Calculated properties

[DFT (r2SCAN)] CaMgLa2 intermetallic (No. 123): density of states N(E) averaged over approximately EF ± 0.4 eV = 1.131 states/eV per atom
[PET-MAD-S 1.6+D3(BJ) (machine-learned potential)] Fr5Br2I3 (C2/m): minimum optical phonon frequency ω_min at the Γ point (imaginary modes negative) = 22.54 cm⁻¹
[BLYP] cadmium zinc telluride (Cd5ZnTe6) (No. 146), S_{Te} defect (site 4 of 4), 1 of 12 replaced: calculated maximum bandgap in the neighbourhood of the Fermi energy = 0.630 eV, calculated occupied-unoccupied gap = 0.630 eV
[vdW-DF2] YPo (No. 225), Y_{Po}^0 defect, periodic cell with 32 atoms: density of states N(E) averaged over approximately EF ± 0.4 eV = 0.801 states/eV per atom
[DFT (LDA)] IrSbP (010) (No. 14), 6.2 Å slab: electron affinity (EA) = 4.73 eV
[SevenNet-0 (machine-learned potential)] MnCuIn2 intermetallic (No. 123): average volume per atom = 17.5 A^3/atom
[DFT (LDA)] Fe4Pt2Pd5Ni5 intermetallic (No. 8), Li_{Ni} defect (site 3 of 3), dopant: Li, 20%: density of states N(E) averaged over approximately EF ± 0.4 eV = 0.945 states/eV per atom, spin polarization near the Fermi level = -57.90 %, net spin magnetisation per cell = 17.03 Bohr magnetons, maximum site-projected spin moment = 3.005 Bohr magnetons
[DFT (LDA)] TiCoNiCu intermetallic (No. 216), Rh_{Ni} defect, 1 of 8 replaced (remark: doubtful: it includes the strain energy of another functional's geometry): ΔE_sub = -0.40 eV
[PBEsol+DMFT] magnesium titanium carbide (MgTi2C) (No. 160), (11-20) face, 6.1 Å slab: highest long-lived on-site d-electron moment in the paramagnetic (PM) phase = 0.254 Bohr magnetons, largest equal-time local magnetic moment of any d shell = 1.616 Bohr magnetons, mass enhancement m*/m = 1.183
[hybrid DFT (HSE06)] Pt3In intermetallic (No. 139), (100) face, 6.1 Å slab (remark: doubtful: it includes the strain energy of another functional's geometry): surface energy σ = 1.57 J m-2
[DFT (r2SCAN)] Ag5Cu2 intermetallic (No. 166), (11-20) face, 7.0 Å slab: surface energy σ = 1.11 J m-2
[DFT (r2SCAN)] Ca5Ag4Zn intermetallic (No. 123), (110) face, 10.3 Å slab: mean nearest-neighbour (NN) spacing = 3.048 angstrom, z_max − z_min of the slab's atomic positions = 8.059 angstrom, smallest interatomic separation = 3.026 angstrom
[DFT (r2SCAN)] tungsten ruthenium selenide (W2RuSe4) (No. 2), (100) face, 13.1 Å slab: electron affinity (EA) = 4.34 eV
[hybrid DFT (HSE06)] calcium copper phosphide (CaCu2P2) (No. 139): density of states N(E) averaged over approximately EF ± 0.4 eV = 0.175 states/eV per atom
[DFT (r2SCAN)] Sn3Si5Ge8 (No. 160), As_{Ge} defect (site 5 of 8), 1 of 24 replaced: ΔE_sub = 0.61 eV
[DFT (LDA)] cinnabar-type HgSe (No. 154): calculated maximum bandgap in the neighbourhood of the Fermi energy = 0.590 eV, calculated occupied-unoccupied gap = 0.590 eV; vs expt.: HgSe (F-43m): band gap = 0.0 eV (zero-gap material)
[SevenNet-l3i5+D3(BJ) (machine-learned potential)] As2SO2 (No. 5) (remark: doubtful: the cell and its end members may not have kept one structure): enthalpy of mixing ΔH_mix from the C2 end members As2O3 and As2S3 = 47.14 meV/atom
[r²SCAN+SOC] strontium zinc silicide (SrZn4Si3) (No. 123): density of states N(E) averaged over approximately EF ± 0.4 eV = 0.200 states/eV per atom
[PET-OMat-S (machine-learned potential)] AgAu5Zn3Ga6 intermetallic (No. 189), dopants close together: energy change ΔE on forming the pair from isolated defects = 0.043 eV
[DFT (r2SCAN)] Cu2InSn intermetallic (No. 59), (100) face, 4.1 Å slab (remark: doubtful): density of states N(E) averaged over approximately EF ± 0.2 eV = 0.567 states/eV per atom
[DFT (r2SCAN)] lithium thallium bromide (Li3Tl2Br5) (No. 12): me* = 0.63 m_e
[AM05] Pb4F7I (No. 63), I_{Pb}^0 defect (8-fold site), 24-atom supercell, elemental reference states (remark: doubtful: it includes the strain energy of another functional's geometry): defect formation enthalpy ΔHf = 5.82 eV
[DFT (LDA)] CaCuZnAl intermetallic (No. 160), Ca_{Al}^0 defect, 32-atom supercell, elemental reference states: defect formation enthalpy ΔHf = 1.72 eV
[r²SCAN+rVV10] KFeMo2O8 (P-3m1), (10-10) surface, 14.8 Å film: ionisation energy = 5.90 eV